First-principles data

Mg8Hg4Ti8O11 (P-3m1) by r²SCAN (remark: the magnetic order is undecided) => net spin moment 0.05 μ_B/atom